reaction MoF6(g) + (CH3)2NNH2(g) → Mo(s) + 2 HCN(g) + 6 HF(g) | rev-vdW-DF2 (remark: this method missed its lab check, putting depositions too far uphill) | electronic reaction energy 4.47 eV | reaction free energy with each gas at 1 bar (200 °C) -0.14 eV | reaction free energy with each gas at 1 bar (300 °C) -1.01 eV | reaction free energy with each gas at 1 bar (400 °C) -1.89 eV